a-HfO2 with OH coverage of 6.7 nm⁻², N atom (in C8H24N4Ta; bonded to 2 C and Ta; one of 3 alike) of the adsorbed product of the step O-H* + Ta(NMe2)5 → O-Ta(NMe2)4* + HNMe2, coverage 0.84 per nm²
functional: r²SCAN on r²SCAN+rVV10 geometries
remark: one small patch, and a learned potential made the glass; the product may have lower forms
ground-state partial charge on N from Bader analysis: -1.24 e
atoms-in-molecules (AIM) charge on N with the core vacancy present and its charge counted: -1.17 e
Bader electrons gained by the adsorbate upon core-hole creation (overestimates the charge transfer): 0.15
full span of initial-state N 1s XPS shifts within the set of like atoms (highest − lowest): 0.31 eV

bare NiSi (010) substrate (Pnma axes, b < a, c), N atom (in C6H18N3Sn; bonded to 2 C and Sn) of reacted Sn(NMe2)4 (split into C6H18N3Sn (on Ni and Si) and C2H6N (on Si)), coverage 0.44 per nm²
functional: r²SCAN on r²SCAN+rVV10 geometries
remark: the thin slab distorts; the surface is metastable, as it has a lower form; other products may be lower; a charge-transfer final state, so the main line may lie higher
atoms-in-molecules (AIM) charge on N with the core vacancy present and its charge counted: -1.19 e
Bader electrons gained by the adsorbate upon core-hole creation (overestimates the charge transfer): 0.57

hydroxylated α-Al2O3(0001), with 15.3 bridging OH per nm², N atom (in a molecule with no bond to the surface; bonded to 2 C and Si; accepting an H bond from O) of intact adsorbed SiMe3(NEt2), coverage 0.73 per nm²
functional: r²SCAN on r²SCAN+rVV10 geometries
ground-state partial charge on N from Bader analysis: -1.51 e
atoms-in-molecules (AIM) charge on N with the core vacancy present and its charge counted: -1.32 e
Bader electrons gained by the adsorbate upon core-hole creation (overestimates the charge transfer): 0.07

zinc-blende gallium phosphide in F-43m, cubic, cadmium-nitrogen pair (Cd_Ga–N_P), charge -1, atom: N with 3 Ga at 1.99 Å and 1 Cd at 2.31 Å, part of the defect
functional: DFT-r2SCAN
ground-state q_Bader(N): -1.37 e

cubic BN (boron nitride) in F-43m, cubic, iron incorporated on the boron sublattice (Fe_B), charge +1
functional: DFT-r2SCAN
N Bader charge (mean of 4 atoms, 1.7 Å from defect centre): -1.82 e
B Bader charge (mean of 11 atoms, 2.6 Å from defect centre): 2.19 e

clean (111) surface of rhodium, N atom (in C2H6N; bonded to 2 C, and to 2 Rh of the surface) of the adsorbed product of the step SiMe3* → SiMe2* + Me* (earlier: SiMe3(NMe2) dissociates at its bond to NMe2), coverage 1.01 per nm²
functional: r²SCAN on r²SCAN+rVV10 geometries
remark: the product may have lower forms
ground-state partial charge on N from Bader analysis: -1.00 e
atoms-in-molecules (AIM) charge on N with the core vacancy present and its charge counted: -1.10 e
Bader electrons gained by the adsorbate upon core-hole creation (overestimates the charge transfer): 0.78

clean, distorted cubic TaN(100) surface, N atom (bonded to 2 C and Si) of intact adsorbed SiH(NMe2)3, coverage 0.65 per nm²
functional: r²SCAN on r²SCAN+rVV10 geometries
remark: the thin slab distorts; the surface is metastable, as it has a lower form; the hole is probably overscreened in this small cell
atoms-in-molecules (AIM) charge on N with the core vacancy present and its charge counted: -1.32 e
Bader electrons gained by the adsorbate upon core-hole creation (overestimates the charge transfer): 0.57

cubic Cu (copper) in Fm-3m, cubic, (100) cleavage with N occupying interstitial sites on the fracture plane, 3.92 N per nm² or 1 per 4 primitive cells of the plane, neutral cell, cut between atomic planes 1.79 Å apart, with N in the crystal before cleaving
functional: DFT-r2SCAN
net Bader charge of nitrogen: -1.20 e
shortest nitrogen-copper distance: 1.892 Å
out-of-plane expansion at the sheet: 0.32 Å

TaN(001)/a-Al2O3/TaN(001) stack with 4.8 extra O atoms per nm², N atom (bonded to 6 Ta at 2.18 to 2.29 Å; 3.2 Å from the defect's centre; 4.4 Å into the electrode from the electrode's outer plane) at an N vacancy (4.4 Å into the electrode from the electrode's outer plane) in a stack
functional: DFT-r2SCAN
remark: one small model of the interface; the stack has a lower, rebuilt form
Bader partial charge q of nitrogen (ground state): -1.83 e

hydroxylated wurtzite ZnO(0001) surface with 5.6 OH per nm² in bridge sites, N atom (in C6H16NSi; bonded to 2 C and Si) of reacted SiH3(NiPr2) (split into C6H16NSi (on O) and H (on Zn)), coverage 0.92 per nm²
functional: r²SCAN on r²SCAN+rVV10 geometries
remark: the slab has an unscreened polarization field; other products may be lower
ground-state partial charge on N from Bader analysis: -1.54 e
atoms-in-molecules (AIM) charge on N with the core vacancy present and its charge counted: -1.33 e
Bader electrons gained by the adsorbate upon core-hole creation (overestimates the charge transfer): 0.15

clean (111) surface of nickel, N atom (in C6H18N3Ti; bonded to 2 C and Ti; one of 2 alike) of the adsorbed product of the step Ti(NMe2)4 → Ti(NMe2)3* + NMe2*, coverage 1.20 per nm²
functional: r²SCAN on r²SCAN+rVV10 geometries
remark: the product may have lower forms
ground-state partial charge on N from Bader analysis: -1.23 e
full span of initial-state N 1s XPS shifts within the set of like atoms (highest − lowest): 0.11 eV

bare TiN(100) surface, N atom (in C9H24N3Zr; bonded to 2 C and Zr, and to Ti of the surface; one of 2 alike) of the adsorbed product of the step Zr(NEtMe)4 → Zr(NEtMe)3* + NEtMe*, coverage 0.86 per nm²
functional: r²SCAN on r²SCAN+rVV10 geometries
remark: the product may have lower forms; the hole is probably overscreened in this small cell
atoms-in-molecules (AIM) charge on N with the core vacancy present and its charge counted: -1.22 e
Bader electrons gained by the adsorbate upon core-hole creation (overestimates the charge transfer): 0.67

low-cristobalite SiO2 (101) facet terminated by single silanols at 4.9/nm², N atom (in a molecule with no bond to the surface; bonded to B and 2 C; accepting an H bond from O; one of 3 alike) of intact adsorbed B(NMe2)3, coverage 0.61 per nm²
functional: r²SCAN on r²SCAN+rVV10 geometries
ground-state partial charge on N from Bader analysis: -1.52 e
atoms-in-molecules (AIM) charge on N with the core vacancy present and its charge counted: -1.33 e
Bader electrons gained by the adsorbate upon core-hole creation (overestimates the charge transfer): 0.07
full span of initial-state N 1s XPS shifts within the set of like atoms (highest − lowest): 0.19 eV

bare Ge(100), with buckled dimers (p(2×2)), N atom (bonded to H and 2 C, and to Ge of the surface) of intact adsorbed HNMe2, coverage 0.78 per nm²
functional: r²SCAN on r²SCAN+rVV10 geometries
ground-state partial charge on N from Bader analysis: -1.18 e
atoms-in-molecules (AIM) charge on N with the core vacancy present and its charge counted: -1.24 e
Bader electrons gained by the adsorbate upon core-hole creation (overestimates the charge transfer): 0.30

w-aluminum nitride, gallium-lithium pair (Ga_Al–Li_Al), charge -2, atom: N with 2 Al at 1.81 Å, 1 Ga at 1.88 Å and 1 Li at 2.01 Å, 1.9 Å from the defect
functional: DFT-r2SCAN
ground-state q_Bader(N): -2.13 e
change in N Bader charge relative to the perfect crystal: 0.28 e

O(2×1)/Mo(110) with threefold-hollow adsorption at θ_O = 0.5, N atom (in C8H21N2Si; bonded to H, C and Si) of reacted SiH2(NHtBu)2 (split into C8H21N2Si (on O) and H (on Mo)), coverage 0.55 per nm²
functional: r²SCAN on r²SCAN+rVV10 geometries
remark: other products may be lower
ground-state partial charge on N from Bader analysis: -1.62 e
atoms-in-molecules (AIM) charge on N with the core vacancy present and its charge counted: -1.38 e
Bader electrons gained by the adsorbate upon core-hole creation (overestimates the charge transfer): 0.25

amorphous Si3N4 surface bearing 4.3 F nm⁻² and 4.3 NH nm⁻², N atom (bonded to H and 2 C, and to Si of the surface; donating an H bond to N) of intact adsorbed HNMe2, coverage 0.86 per nm²
functional: r²SCAN on r²SCAN+rVV10 geometries
remark: one small patch, and a learned potential made the glass; the surface is metastable, as it has a lower form
ground-state partial charge on N from Bader analysis: -1.31 e
atoms-in-molecules (AIM) charge on N with the core vacancy present and its charge counted: -1.26 e
Bader electrons gained by the adsorbate upon core-hole creation (overestimates the charge transfer): 0.18

wurtzite gallium nitride, scandium-vacancy pair (Sc_Ga–V_N), charge +1, atom: N with 3 Ga at 1.95 Å and 1 Sc at 2.06 Å, 2.1 Å from the defect
functional: DFT-r2SCAN
remark: the vacancy's electrons may be shared out unevenly
ground-state q_Bader(N): -1.66 e
change in N Bader charge relative to the perfect crystal: -0.05 e

pristine β-Ga2O3(010), N atom (bonded to 2 C and Si, and to Ga of the surface) of intact adsorbed SiMe3(NMe2), coverage 0.73 per nm²
functional: r²SCAN on r²SCAN+rVV10 geometries
remark: the surface is metastable, as it has a lower form
ground-state partial charge on N from Bader analysis: -1.45 e
atoms-in-molecules (AIM) charge on N with the core vacancy present and its charge counted: -1.29 e
Bader electrons gained by the adsorbate upon core-hole creation (overestimates the charge transfer): 0.22

hydroxylated monoclinic ZrO2(-111) surface (4.5 bridging OH/nm²), N atom (in C12H29N3Ta; bonded to 2 C and Ta; N-C 1.46 to 1.47 Å, N-Ta 2.02 Å) of the adsorbed product of the step O-H* + Ta(NtBu)(NEt2)3 → O-Ta(NtBu)(NEt2)2* + HNEt2, coverage 0.75 per nm²
functional: r²SCAN on r²SCAN+rVV10 geometries
remark: the product may have lower forms
ground-state partial charge on N from Bader analysis: -1.26 e
atoms-in-molecules (AIM) charge on N with the core vacancy present and its charge counted: -1.19 e
Bader electrons gained by the adsorbate upon core-hole creation (overestimates the charge transfer): 0.22

Ir(111) surface with a 1/4 ML (2×2) oxygen overlayer in fcc hollow sites, N atom (bonded to H and 2 C, and to Ir of the surface; donating an H bond to O) of intact adsorbed HNEt2, coverage 0.98 per nm²
functional: r²SCAN on r²SCAN+rVV10 geometries
ground-state partial charge on N from Bader analysis: -1.10 e
atoms-in-molecules (AIM) charge on N with the core vacancy present and its charge counted: -1.17 e
Bader electrons gained by the adsorbate upon core-hole creation (overestimates the charge transfer): 0.43

bare GaAs(110) surface, N atom (bonded to H and 2 C, and to Ga of the surface) of intact adsorbed HNMe2, coverage 0.74 per nm²
functional: r²SCAN on r²SCAN+rVV10 geometries
ground-state partial charge on N from Bader analysis: -1.22 e
atoms-in-molecules (AIM) charge on N with the core vacancy present and its charge counted: -1.22 e
Bader electrons gained by the adsorbate upon core-hole creation (overestimates the charge transfer): 0.27

bare Ta(110), N atom (in C6H18N3Ti; bonded to 2 C and Ti, and to Ta of the surface; one of 2 alike) of the adsorbed product of the step Ti(NMe2)4 → Ti(NMe2)3* + NMe2*, coverage 0.81 per nm²
functional: r²SCAN on r²SCAN+rVV10 geometries
remark: the product may have lower forms
ground-state partial charge on N from Bader analysis: -1.30 e
atoms-in-molecules (AIM) charge on N with the core vacancy present and its charge counted: -1.23 e
Bader electrons gained by the adsorbate upon core-hole creation (overestimates the charge transfer): 0.66

single N atom inserted into amorphous Mo2C, in one cell, at the most stable site, with nearby atoms Mo 2.11, Mo 2.12, Mo 2.16, Mo 2.20, Mo 2.26, Mo 2.35 Å away
functional: DFT-r2SCAN
remark: a most stable site has a host atom moved to another place, and a lower one may have been missed; a learned potential made the glass
QTAIM charge on N: -1.41 e
estimated partial volume per N atom: 2.1 Å³
maximum host-atom displacement (C atom): 2.42 Å